{"compound": "YScHfO5", "space_group": "I4/mmm", "method": "r²SCAN", "cell volume per atom [Å3/atom]": 15.1}